Simulation summary

[vdW-DF3-opt2] YSc2InN [P4/mmm], neutral vacant In site, 30-atom simulation cell: density of states within about 0.4 eV of the Fermi energy = 0.677 states/eV per atom
[DFT (PBEsol)] VSn3S8 [R-3m], neutral S antisite on the Sn site, 24-atom simulation cell: density of states within about 0.4 eV of the Fermi energy = 0.285 states/eV per atom, spin polarisation of the electronic states near the Fermi level = 45.48 %, M_tot per cell = 1.974 μB, largest local spin magnetic moment μ_spin = 1.209 μB
[SCAN+rVV10] V5O12 [P1], neutral Li interstitial, 34-atom cell, O-rich (remark: doubtful: it includes the strain energy of another functional's geometry): E_form = -3.69 eV
[r2SCAN meta-GGA] MgCd5Te6 [R3], substitutional Mn impurity at the Cd site (site 1 of 3), substituted fraction x = 1/10: cell length a = 7.984 Å, lattice parameter c = 22.66 Å, average bond length at the dopant site (4 nearest neighbors) = 2.752 Å, relative change in mean atomic volume = -0.830 %
[HSE06 hybrid DFT] A15 Mo3Pt, substitutional vanadium impurity at the Mo site, substituted fraction x = 1/24: density of states within about 0.4 eV of the Fermi energy = 0.811 states/eV per atom
[DFT (PBEsol)] BaAuGa [P213], (001)-oriented surface, 10.4 Å slab: density of states within about 0.2 eV of the Fermi energy = 0.607 states/eV per atom
[HSE06 hybrid DFT] ScAu8Ga2 [C2/m], (001)-oriented surface, 19.4 Å slab: WF = 4.32 eV
[r2SCAN meta-GGA] Ti3MnO8 [Cm]: K_0 = 199 GPa
[DFT (PBEsol)] Be2PN3 [Cmc21], substitutional As impurity at the N site (next to 3 Be and 1 P), substituted fraction x = 1/18 (remark: doubtful: the cell isn't fully relaxed): energy of substitution = 6.37 eV
[r2SCAN meta-GGA] double perovskite Sr2CeIrO6, (010)-oriented surface, 5.8 Å slab: magnetization M = 0.10 μB/atom
[vdW-DF-C09] RuB2 [Pmmn], substitutional Ga impurity at the B site, 25% Ga-doped: density of states within about 0.4 eV of the Fermi energy = 0.306 states/eV per atom
[DFT-LDA] UIrGa5 [P4/mmm]: density of states within about 0.4 eV of the Fermi energy = 0.816 states/eV per atom